Calculated properties

We ran r²SCAN+rVV10 with HSE06 band edges on Ta2O5 (110)/RbLaO2 (0001) and found that its VBM of Ta2O5 relative to RbLaO2 is -3.52 eV and its CBM of Ta2O5 relative to RbLaO2 is -3.57 eV.
We ran r²SCAN+rVV10 with HSE06 band edges on In2Se3-oct/BiOI bilayer and found that its CBM of In2Se3-oct relative to BiOI is -0.580 eV.
We ran r²SCAN on Zn2BeP2 (I41/amd) and found that its enthalpy of formation is -0.26 eV/atom.
When Bi2TeO5 (100) with an AgCl (100) overlayer is calculated with r²SCAN+rVV10, the ideal work of separation (W_sep) is 0.528 J/m², the shortest nearest-neighbour distance across the interface is 2.43 Å and the interface dipole potential is 0.618 eV.